Simulation summary

Formula, Space group, System, Functional, Remark, Result
Zn4SiGeO8, No. 82, -, LDA, -, effective mass of electrons 0.29 m₀
ordered ZrBr2.5Cl0.5, No. 38, "neutral interstitial Zr (Zr_i), 32-atom supercell, referenced to the pure elements", r²SCAN, doubtful: it includes the strain energy of another functional's geometry, E_form 2.1 eV
VCoO4, No. 63, -, r2SCAN+rVV10, -, volume 10 A^3/atom
Pd3Ge4, R-3m, "(11-20) surface, 5.9 Å film", LDA, doubtful: it includes the strain energy of another functional's geometry, surface energy per unit area 1.2 J m⁻²